Simulation summary

## monoclinic hafnia, hydrogen–oxygen complex (Hᵢ–Oᵢ), μ_tot(q = +1) = 0 μB, μ_tot(q = 0) = 1 μB, q = 0 in a metastable atomic configuration
DD-r2SCAN results
remark: a lower electronic state was found; one charge is never the lowest (negative U); the host also self-traps holes; such barriers missed their lab check, and real ones can be far lower
Eb,p (classical, CC diagram, q = 0 before capture): 0.00 eV

## (101)-oriented α-cristobalite SiO₂ with a single-silanol surface concentration of 4.9 × 10¹⁴ cm⁻², C atom (in C4H11HfO3; bonded to 3 H and C; one of 2 alike) of the adsorbed product of the step O-Hf(OEt)3* + H2O → O-Hf(OH)(OEt)2* + EtOH (earlier: Hf(OEt)4 monomer binds at O-H and loses OEt as EtOH), at a coverage of 0.61/nm²
PBEsol ΔSCF on r2SCAN+rVV10 geometries results
remark: not checked against measurements; the product may have lower forms
core-level C 1s binding-energy shift (relative to C bonded to 3 H and C in gaseous Hf(OEt)4): -0.15 eV